2H-tungsten(IV) selenide (P63/mmc), tantalum on the tungsten site adjacent to oxygen on the selenium site, 2H polytype, at the measured lattice, charge -1 | r2SCAN (remark: such values missed their lab check, which had only other elements) | initial-state W 4f core-level binding-energy shift relative to the perfect crystal, averaged over 2 atoms 2.4 Å from the defect center: -0.17 eV | Se 3d EB(defective) − EB(pristine) in the initial-state picture for an atom 2.5 Å from the defect centre: -0.65 eV | initial-state Se 3d core-level binding-energy shift relative to the perfect crystal, averaged over 2 atoms 2.8 Å from the defect center: -0.66 eV | initial-state Se 3d core-level binding-energy shift relative to the perfect crystal, averaged over 2 atoms 3.4 Å from the defect center: -0.62 eV | initial-state W 4f core-level binding-energy shift relative to the perfect crystal, averaged over 2 atoms 3.5 Å from the defect center: -0.42 eV | initial-state Se 3d core-level binding-energy shift relative to the perfect crystal, averaged over 2 atoms 3.5 Å from the defect center: -0.38 eV